Simulation summary

Zn3As2 (zinc arsenide) (Cmcm), no spin; r2SCAN+rVV10; density 5.68 g/cm³; cohesive energy 2.39 eV/atom; states at Fermi level 0.057 per eV per atom; vs measured: Zn3As2 (phase not stated): density 5.53 g/cm³ (300 K)
Nd2Pd3Sb4 (Pnma); r2SCAN+rVV10; density 8.70 g/cm³; energy above competing phases 31 meV/atom; states at Fermi level 0.35 per eV per atom
Mn2Sc2S5 (C2/m); r2SCAN+rVV10; density 3.20 g/cm³; energy above competing phases 47 meV/atom; cohesive energy 5.10 eV/atom
CaHf5Pd (P2/m); r2SCAN; density 11.02 g/cm³; energy above competing phases 79 meV/atom; cohesive energy 5.58 eV/atom; states at Fermi level 0.64 per eV per atom
MoSe (P63/m); r2SCAN+rVV10; density 6.39 g/cm³; cohesive energy 4.82 eV/atom; states at Fermi level 0.537 per eV per atom
Y7B10 (Immm), no spin; r2SCAN; density 4.74 g/cm³; cohesive energy 5.84 eV/atom; states at Fermi level 0.459 per eV per atom
Ti4Te5 (P21/m); r2SCAN+rVV10; density 6.34 g/cm³; energy above competing phases 10 meV/atom; cohesive energy 4.43 eV/atom; states at Fermi level 0.45 per eV per atom
Bi (bismuth) (I41/a); r2SCAN+rVV10; density 9.37 g/cm³; energy above competing phases 94 meV/atom; cohesive energy 2.43 eV/atom; states at Fermi level 0.22 per eV per atom; vs measured: Bi (R-3m): cohesive energy 207.1 kJ/mol, or 2.146 eV per atom (sublimation enthalpy at 298 K); Bi (phase not stated): density 9850 kg/m³ (150 K)
Mn2NiGe (I4/mmm); r2SCAN; density 7.60 g/cm³; energy above competing phases 71 meV/atom; cohesive energy 3.94 eV/atom; states at Fermi level 0.48 per eV per atom
Zn3TiO5 (Pmn21); r2SCAN; density 5.37 g/cm³; energy above competing phases 40 meV/atom; cohesive energy 4.76 eV/atom
ordered TiFeCoSn0.5Ge0.5 (P4mm); r2SCAN; density 8.17 g/cm³; energy above competing phases 102 meV/atom; cohesive energy 4.70 eV/atom; states at Fermi level 0.30 per eV per atom
KBa3Ni2Sb2O12 (R3m); r2SCAN; density 6.16 g/cm³; energy above competing phases 63 meV/atom; cohesive energy 4.74 eV/atom; states at Fermi level 0.08 per eV per atom